{"compound": "RhCo", "space_group": "R-3m, #166", "system": "at 3 GPa", "method": "DFT-LDA", "mean density of states in a window of roughly ±0.2 eV centred on EF [states/eV per atom]": 1.550, "⟨vF⟩ [10⁵ m/s]": 3.851, "spin polarization ratio near the Fermi energy [%]": 0.05, "maximum site-projected spin moment [μB]": 1.143}